First-principles data

formula	space group	theory	remark	energy of formation [eV/atom]
ordered GeSe₀.₅Te₀.₅	Cm	DFT (PBEsol)	-	-0.2
Hf₃CoNi₂Si₃	P3m1	MACE-MPA-0 (machine-learned potential)	-	-0.3
TiTaMo₂O₆	R3	DFT-LDA	doubtful: it includes the strain energy of another functional's geometry	-2.6
Hf₃Pd₂Sn₃	P6̄2m	rev-vdW-DF2	doubtful: it includes the strain energy of another functional's geometry	-0.5